First-principles data

Formula & Symmetry & Case & Theory & Remark & Result \\
\hline
amorphous In-Ga-O with In:Ga = 2:1 & - & In atom (neighbours O at 2.14, 2.14, 2.18, 2.23, 2.30 and 2.55 Å; nearest metal Ga at 3.12 Å), quenched, defect-free, sample ID 1 & r2SCAN meta-GGA & not checked against measurements; a learned potential made the glass & initial-state In 1s core-level binding energy shift relative to the In average in the defect-free film -0.04 eV \\
gas-phase reaction SnCl2 + HF → SnFCl + HCl & - & - & ωB97M(2)//PBE0-D3(BJ) & not checked against measurements; the saddle lies below the separated products; the reactants first form a complex; the barrier from the reactants' complex may be much higher & enthalpy of activation, ΔH‡, at T = 298 K for a single step, with separated reactants as the zero of enthalpy -5.3 kJ/mol \\
amorphous InGaZnO4 (cooled at 270 K/ps) & - & Zn atom (bonded to 4 O; to 5 O without the defect; 3.60 Å from the defect) at an O vacancy (charge +2; the missing O was bonded to 1 Ga and 2 Zn; nearest metals Zn at 2.2 Å, Zn at 2.4 Å, Ga at 2.5 Å, Ga at 2.7 Å and Ga at 2.7 Å) & r2SCAN meta-GGA & not checked against measurements; a learned potential made the glass; includes a lasting rearrangement of the glass; without the cell's charged background, about 0.2 eV higher per unit of positive charge; with the core hole its sign may differ & initial-state Zn 1s core-level binding energy shift relative to the Zn average in the defect-free film 0.40 eV; defect-induced initial-state shift in the Zn 1s binding energy of the same atom 0.41 eV \\
gas-phase reaction Mo(NEt2)6 → Mo(NHEt)(NEt2)5 + C2H4 & - & - & PBE0-D3(BJ) & not checked against measurements; a species has a lower, rearranged form & one-step enthalpy of the transition state relative to the reactants at 298 K 260.1 kJ/mol; ΔS‡ (298 K, 1 bar), one step -5 J/(mol K) \\
cubic gallium phosphide & F-43m & (111) coherent twin boundary, ortho-twin, ε⊥ = −3%, work term at constant σ⊥ included & PBEsol on r²SCAN geometries & not checked against measurements & fault energy per unit area 25.9 mJ/m² \\
near-interface Hf_In in an a-HfO2/a-In3GaZn2O8 stack & - & 3.1 Å into the a-In3GaZn2O8 from interface 1 & HSE06 hybrid DFT & one site in one model; shallow levels aren't counted & stable charge q between the valence and conduction band edges of a-In3GaZn2O8 1 e \\
reaction Co(iPr-dad)2(g) + Al(CH3)3(g) → CoAl(s) + 5 CH3CCH(g) + 4 HCN(g) + 17/2 H2(g) & - & iPr-dad: 1,4-diisopropyl-1,4-diazabutadiene & ωB97M(2) with measured sublimation enthalpies and rev-vdW-DF2's formation energy of the solid & the same calculation in ωB97M-V missed its lab check & reaction enthalpy at 298 K 15.14 eV \\
t-Hf0.5Zr0.5O2 (001) slab in vacuum (P42/nmc, 4 cation layers) & - & hkl for a 3.6 × 3.6 × 5.2 Å cell, Hf/Zr planes alternating, 2 × (O → 2 F) per face per 26 Å² & PBEsol on r²SCAN+rVV10 geometries & not checked against measurements; the film left that phase as it relaxed, and what it became depends on the search & slab excess energy over the bulk crystal and isolated HF and H2O at 0 K, divided by the combined area of both faces -1.202 J m-2; relative energy ΔE with the bulk m-phase (P21/c) and isolated HF and H2O at 0 K as reference states -374.3 meV per cation; total-energy change per oxygen atom of the bare film replaced by 2 F, with uptake of HF and release of H2O (exothermic if negative) -2.065 eV; vacuum-level difference ΔE_vac between the two sides (absolute value) 0.00 eV \\